1. YBiO₃ (Pnma, no. 62), yttrium vacancy, in the growth that favours it most: r2SCAN with HSE06 band edges formation energy for EF in the middle of the band gap -0.04 eV
2. cinnabar HgTe, substitutional iodine impurity at the tellurium site, in the growth that favours it most: r2SCAN+rVV10 with HSE06 band edges (remark: further charges may be stable) formation energy for EF in the middle of the band gap 0.65 eV
3. beta-Ca₂SiO₄, substitutional lanthanum impurity at the calcium site, site 4e at 0.02 0.0 0.3, in the growth that favours it most: r2SCAN with HSE06 band edges (remark: further charges may be stable) formation energy for EF in the middle of the band gap -0.45 eV
4. Sc₂TeS₂ (Immm, no. 71), scandium self-interstitial, in the growth that favours it most: r2SCAN+rVV10 with HSE06 band edges (remark: further charges may be stable) formation energy for EF in the middle of the band gap 0.17 eV
5. MgHg₂S₃ (Cmc2₁, no. 36), magnesium vacancy, in the growth that favours it most: r2SCAN+rVV10 with HSE06 band edges (remark: further charges may be stable) formation energy for EF in the middle of the band gap 1.60 eV
6. MgSn₂O₃ (Pnma, no. 62), substitutional aluminum impurity at the magnesium site, in the growth that favours it most: r2SCAN with HSE06 band edges (remark: further charges may be stable) formation energy for EF in the middle of the band gap 0.87 eV
7. ordered AlSb₀.₅As₀.₅ (I4̄2d, no. 122), aluminum vacancy, in the growth that favours it most: r2SCAN+rVV10 with HSE06 band edges (remark: further charges may be stable) formation energy for EF in the middle of the band gap 2.71 eV
8. Ba₈Al₁₀O₅(BO₃)₁₂ (P1̄, no. 2), boron-on-aluminum antisite defect, site 2i at 0.05 0.16 0.01, in the growth that favours it most: r2SCAN with HSE06 band edges (remark: further charges may be stable) formation energy for EF in the middle of the band gap 0.62 eV
9. Mg₃Nb₂O₈ (Cmce, no. 64), substitutional aluminum impurity at the magnesium site, site 8e at 0.25 0.13 0.25, in the growth that favours it most: r2SCAN with HSE06 band edges (remark: further charges may be stable) formation energy for EF in the middle of the band gap -0.19 eV
10. ScI₃ (R3̄, no. 148), substitutional selenium impurity at the iodine site, in the growth that favours it most: r2SCAN+rVV10 with HSE06 band edges formation energy for EF in the middle of the band gap 1.26 eV
11. ordered Cd₀.₂₅Zn₀.₇₅S (P4̄3m, no. 215), substitutional chromium impurity at the zinc site, in the growth that favours it most: r2SCAN with HSE06 band edges (remark: further charges may be stable) formation energy for EF in the middle of the band gap 0.86 eV
12. Ba₂GeP₂ (P2₁/c, no. 14), substitutional oxygen impurity at the phosphorus site, site 4e at 0.24 0.6 0.66, in the growth that favours it most: r2SCAN+rVV10 with HSE06 band edges formation energy for EF in the middle of the band gap 1.55 eV
13. AgNO₃ (R3c, no. 161), substitutional carbon impurity at the oxygen site, in equilibrium with the phases into which the crystal would decompose: r2SCAN with HSE06 band edges formation energy for EF in the middle of the band gap 8.34 eV
14. MgBe₂Te₃ (Cc, no. 9), hydrogen interstitial defect, in the growth that favours it most: r2SCAN+rVV10 with HSE06 band edges formation energy for EF in the middle of the band gap 1.47 eV
15. BiIn₃S₄ (Cc, no. 9), hydrogen interstitial defect, in the growth that favours it most: r2SCAN+rVV10 with HSE06 band edges formation energy for EF in the middle of the band gap 0.60 eV
16. cristobalite-like GeSe₂ (I4̄2d, no. 122), hydrogen interstitial defect, in the growth that favours it most: r2SCAN+rVV10 with HSE06 band edges formation energy for EF in the middle of the band gap 1.52 eV